cubic V8O7 [Fm-3m] (spin polarization neglected) was studied in r²SCAN, where its ρ equals 6.22 g/cm³, its cohesive energy (E_coh) equals 5.54 eV per atom and its electronic density of states at the Fermi level N(E_F) equals 0.698 per eV per atom.